Simulation summary

bare C54-TiSi2(001), surface Ti atom (bonded to 4 Si, and to O of the adsorbate; 0.2 Å above the adsorbate-free surface's top heavy atom) beside reacted O3 (split into 3 × O (on Si and Ti)), coverage 0.64 per nm² by r²SCAN ΔSCF on r²SCAN+rVV10 geometries (remark: its lab check passed, but had no case like this; the thin slab distorts; the surface is metastable, as it has a lower form; its calibration, in a metal, may not carry over; other products may be lower) => Ti 2p3/2 core-level binding energy (CLBE, Fermi-level reference, aligned to one measured peak) 454.48 eV